crystal; space group; method; density of electronic states g(E) within roughly 0.2 eV on either side of the Fermi level [states/eV per atom]
BaMgAlSn2; I-4m2; LDA (VWN); 0.410